Computed values

Calculations on iron monoaluminide [Imma] (+1% biaxial strain in the (001) plane) with r2SCAN+rVV10 yield a net magnetic moment of 1.11 μB per atom.
With r2SCAN+SOC, we obtain for L12 Pd3Fe (at 2.5 GPa) a net magnetic moment of 1.10 μB per atom. Experimentally, Pd3Fe (Cu3Au type, Pm-3m) at ambient pressure has a saturation moment per atom of 1 μB (approximate value).
Calculations on ZrCuSiAs-type CuCeOSe (on the lattice of CeCuOTe) with HSE06 hybrid DFT yield a net magnetic moment of 0.25 μB per atom.
With mBEEF, we obtain for YFe2GeSi [I4mm] (remark: doubtful: it relaxed to a cell whose proportions differ from the given one's by over 8%) a net magnetic moment of 1.01 μB per atom.
Calculations on CoYSi [P4/nmm] with r2SCAN meta-GGA yield a net magnetic moment of 0.09 μB per atom.
Calculations on SnCoNa2O4 [P2/m] with HSE06 hybrid DFT yield a net magnetic moment of 0.38 μB per atom.
With r2SCAN meta-GGA, we obtain for PdCo3Ni2 [P-6m2] (-1.5% biaxial strain in the (11-20) plane) a net magnetic moment of 1.25 μB per atom.
Calculations on HfGd3O [P-4m2] with GGA-PBEsol yield a net magnetic moment of 0.00 μB per atom.
Calculations on InAg2PdCo [P3m1] (+1.6% biaxial strain in the (0001) plane) with GGA-PBEsol yield a net magnetic moment of 0.38 μB per atom.
Calculations on Ru4NiAu [P4/mmm] with WC (remark: doubtful) yield a net magnetic moment of 0.05 μB per atom.
With AM05, we obtain for B2 ZnMn [Pm-3m] a net magnetic moment of 1.58 μB per atom.
Calculations on Ba2ScRuO6 [Fm-3m] with WC (remark: not the ground state) yield a net magnetic moment of 0.26 μB per atom.
With HSE06 hybrid DFT, we obtain for CsRb2MnO4 [I-4] (on the lattice of CsRb2ReO4) a net magnetic moment of 0.25 μB per atom.
With r2SCAN+rVV10, we obtain for MnRhSb [F-43m] a net magnetic moment of 1.22 μB per atom. Experiment gives it a saturation moment per atom of 1.21 μB (C1_b half-Heusler).
Calculations on LaCoNiP2 [I-4m2] (-1% biaxial strain in the (001) plane) with GGA-PBEsol yield a net magnetic moment of 0.21 μB per atom.
Calculations on ordered MnIn0.5Al0.5 [P4/mmm] (on the lattice of Mn2InGa) with r2SCAN meta-GGA yield a net magnetic moment of 1.73 μB per atom.